Calculated properties

Cu2Sb-type MnAlGe [P4/nmm], (100) surface, 7.7 Å film | SevenNet-0 (machine-learned potential) | surface formation energy 0.99 J m⁻²